Simulation summary

amorphous oxide with a metal composition of In:Ga:Zn = 5:1:6, 16 O atoms (those within 4 Å of the defect) at an O vacancy with one H 2.4 Å away (charge -1; as H on metal; the missing O was bonded to 1 In and 2 Zn; the metals nearest to the vacant site are Zn at 1.5 Å, Zn at 1.6 Å, In at 2.4 Å, Zn at 2.8 Å and Zn at 2.9 Å); DFT (r2SCAN) (remark: not checked against measurements; a learned potential made the glass; it may ionize in a larger cell; metals trap two of the electrons, and in HSE06 such forms are almost never as stable as charge +1; without the cell's charged background, about 0.2 eV higher per unit of positive charge); mean initial-state O 1s binding-energy shift (relative to the same atoms without the defect): -0.04 eV
MoSi2(10-11) surface reaction SiBr2CH3* → SiBrCH3* + Br* (hexagonal crystal structure, Si-terminated slab); RPBE//rev-vdW-DF2 (remark: not checked against measurements; the surface itself rearranges); reaction energy (each species adsorbed separately): -0.47 eV
rutile GeO2 in P4_2/mnm, no. 136, Mn incorporated on the Ge sublattice, charge -1, spin 2, about D2h symmetry, nucleus: Mn with 6 O at 1.92 to 2.04 Å, part of the defect and with the most spin; DD-PBE0 on HSE06 geometries; net spin on the atom (in its Voronoi cell): 3.726 electrons
bixbyite In2O3, Au incorporated on the In sublattice, In site, CN = 6 (O), d_avg = 2.18 Å, M = 0 μB (q = +2), 1 μB (q = +1); DD-r2SCAN (remark: one charge is never the lowest (negative U); such values missed their lab check); relaxation energy (charge +2, from the geometry of charge +1): 1.36 eV; Huang Rhys factor (charge +2, from the geometry of charge +1): 26; effective phonon energy (charge +2, along the +2/+1 configuration coordinate): 50 meV; relaxation energy (charge +1, from the geometry of charge +2): 1.36 eV; Huang Rhys factor (charge +1, from the geometry of charge +2): 33; effective phonon energy (charge +1, along the +2/+1 configuration coordinate): 38 meV
alpha-Al2O3, Sc incorporated on the Al sublattice, lowest-energy structure taken separately for each charge; hybrid DFT (HSE06) (remark: the supercell may bias an open shell's anisotropy; not checked against measurements); transition level above the valence band top at a hydrostatic volume change of -1.5% (+1/0): 0.135 eV; transition level above the valence band top at a hydrostatic volume change of +1.5% (+1/0): 0.215 eV; transition level above the valence band top at -2% biaxial strain in the (001) plane (+1/0): 0.049 eV; transition level above the valence band top at +2% biaxial strain in the (001) plane (+1/0): 0.130 eV; transition level above the valence band top at -1% strain under uniaxial stress along [100] in the most favourable orientation (+1/0): 0.158 eV; transition level above the valence band top at +1% strain under uniaxial stress along [100] in the most favourable orientation (+1/0): 0.168 eV
[Fe(C3H4N2)2(OH)(H2O)3]²⁺ in aqueous solution, octahedral, sextet, ligand bound by 2 ring N, protonated at ring N ×2; ligand, in any protonation state: imidazole; B3LYP-D4/C-PCM with no outer waters; bond length from Fe to the ligand's ring N: 2.078 Å; bond length from Fe to hydroxide: 1.847 Å; shortest bond length from Fe to water: 2.156 Å; longest bond length from Fe to water: 2.185 Å
reaction Si(CH3)2(CH2Cl)(OSiH3) + H3PO4 → Si(CH3)2(CH2Cl)(OP(O)(OH)2) + SiH3(OH) in aqueous solution, undissociated solutes at 1 mol L⁻¹ in pure water, no explicit solvent molecules; PBE0-D3(BJ)/SMD//B3LYP-D4 (remark: checked against only a few measurements); Gibbs energy of reaction at 25 °C: 3.6 kJ/mol
2H-MoTe2 (P63/mmc) with Zr on 4.17% of the Mo sites (5.4×10²⁰ cm⁻³), bulk layered crystal, periodic array of neutral dopants, at the undoped r2SCAN+rVV10 lattice, site symmetry mm2, no spin-orbit coupling; LAK on r2SCAN+rVV10 geometries (remark: not checked against measurements; another form is close in energy, and other methods may prefer it); magnetic moment per dopant: 2 μB; magnetic moment on Zr: 0.10 μB; magnetic moment on Zr's neighbors: -0.11 μB
CoSi2 in Fm-3m, no. 225, substitutional F (F_Co) in the off-centre configuration; DFT (PBEsol) (remark: not checked against measurements); formation energy relative to that of F's most stable site (extreme Co-rich limit, where a native defect costs no energy): 0.18 eV
AlH3(N(CH3)3) adsorbed on Al-terminated Al3Ti(110) precovered with 10.0 Cl per nm², in-plane cell area 1.4 nm²; RPBE//rev-vdW-DF2 (remark: the same calculation in rev-vdW-DF2 missed its lab check on clean surfaces; the surface itself rearranges; an adsorbed state may be short-lived; it may split as it lands; the layer has a lower arrangement that the search missed; may include a further rebuilding of the surface); adsorption energy (negative if bound): 0.23 eV; change in adsorption energy from the clean surface (positive if weaker): 0.86 eV
hexagonal La2O3 in P-3m1, no. 164, O self-interstitial, N↑ − N↓ equivalent to 1 μB at q = -1 and 0 μB at q = -2; DD-r2SCAN (remark: one charge is never the lowest (negative U); such values missed their lab check); emission width at 0 K (electron capture at charge -1): 0.51 eV
oxygen vacancy in 1:4:1 amorphous In-Ga-Zn oxide (In:Ga:Zn cation ratio), averaged over sites; HSE06 (relaxed in HSE06) (remark: a learned potential made the glass; not checked against measurements); lowest single-hop barrier (charge +2, the vacancy moves): 0.67 eV